Computed values

Crystal; Symmetry; System; Theory; Remark; Result
Y2PtTe; -; thin (11-20)-oriented layer, about 12 Å thick (on the ordered crystal's own axes); MS-B86bl; -; work function 3.17 eV
Sr3Au2Ge2; C2/m, No. 12; -; PET-OMAD-S (machine-learned potential); -; volume 27.0 Å³/atom
Zr2Ta3Ir; P63/mmc, No. 194; -; r2SCAN+SOC; -; energy of formation -0.43 eV/atom
NbIr3; Pm-3m, No. 221; Na_Ir center, 1 in 24; r²SCAN; -; substitution energy 3.58 eV
PdNiIn2; Fm-3m; -; r²SCAN; -; "lattice constant a 6.399 Å; density 10.01 g/cm³; mean distance to the nearest neighbour 2.771 Å; shortest distance between two atoms 2.771 Å"
(100)-oriented Ta2PtPd4 surface; C2/m, No. 12; 8.9 Å film; r²SCAN; -; work function 4.49 eV
V2Ir3Al; P4/mmm, No. 123; Ga_Al center, 1 in 4; HSE06; -; density of states within about 0.4 eV of the Fermi level 0.568 states/eV per atom
ordered Al0.75Ga0.25SbO4; C2, No. 5; -; r²SCAN; -; "hole mass (harmonic mean over directions) 2.378 m_e; energy of mixing from GaSbO4 and AlSbO4 in the Pnc2 structure 1.480 meV/atom"
WAl5; P6322, No. 182; La_W center, 12.5% La; r²SCAN; -; density of states within about 0.4 eV of the Fermi level 0.285 states/eV per atom
Fe3Si; Fm-3m, No. 225; Ni_Si center, 1 in 8; optPBE-vdW; doubtful: it includes the strain energy of another functional's geometry; substitution energy 1.69 eV
(001)-oriented TaNb2Ge6 surface; C222, No. 21; 20.2 Å film; r²SCAN; -; density of states within about 0.2 eV of the Fermi level 0.522 states/eV per atom
TiPd8; I4/mmm, No. 139; neutral V_Pd center (next to 10 Pd and 2 Ti), 27-atom cell, Pd-rich; SG4; doubtful: it includes the strain energy of another functional's geometry; defect formation energy 1.93 eV
FeIr3; P4/mmm; Be substituting for Fe, 1 in 8; r²SCAN; doubtful; substitution energy 0.35 eV
Na3N; Pm-3m; neutral N vacancy, 32-atom cell; PBEsol; -; density of states within about 0.4 eV of the Fermi level 0.248 states/eV per atom
(111)-oriented Ti6Ga2C surface; Fm-3m, No. 225; 4.7 Å film; HSE06; -; calculated band gap 0.00 eV
MgHfNi4; F-43m; -; HISS; -; density of states within about 0.4 eV of the Fermi level 0.435 states/eV per atom
Ta3NbMo4; P4/mmm; Hf substituting for Nb, 1 in 4; r²SCAN; -; substitution energy 0.40 eV
ordered BaLaSb0.75As0.25; Amm2, No. 38; -; PBEsol; doubtful: it relaxed to a cell whose proportions differ from the given one's by over 8%; volume 35.4 Å³/atom
CaBiO3; R3, No. 146; Sn_Bi center (site 1 of 2), 1 in 6; MS1; -; "calculated widest gap near the Fermi level 1.627 eV; calculated gap between filled and empty levels 0.388 eV"
(100)-oriented CsCaBr3 surface; Cmcm, No. 63; 8.6 Å film; HSE06; -; calculated band gap 4.55 eV
(100)-oriented Au3Cu surface; I4/mmm, No. 139; 4.0 Å film; r²SCAN; -; "mean distance to the nearest neighbour 2.691 Å; distance between the film's outermost nuclei 2.297 Å; shortest distance between two atoms 2.658 Å"
Al2SiO5; Pnnm; Cd substituting for Al (5-fold site), 1 in 8; r2SCAN+rVV10; -; "net spin moment of the cell 1 μB; largest spin moment on one atom 0.189 μB"
MnFeAu4Pd3; Cm, No. 8; -; r2SCAN+rVV10; -; energy of formation -0.20 eV/atom
(100)-oriented BaPdAlSi2 surface; I-4m2, No. 119; 6.4 Å film; HSE06; doubtful: it includes the strain energy of another functional's geometry; surface energy 0.96 J/m2